Simulation summary

wurtzite AlN, S replacing N adjacent to Ca replacing Al (S_N–Ca_Al), charge +1, spin 1/2, about Cs symmetry, nucleus: Al with 4 N at 1.85 to 1.97 Å, 1.97 Å from the atom with the most spin by PBEsol on HSE06 geometries (remark: the isotropic part lacks core polarization) -> isotropic ²⁷Al hyperfine coupling a -11.9 MHz, axial ²⁷Al hyperfine coupling b (A∥ = a + 2b) 0.51 MHz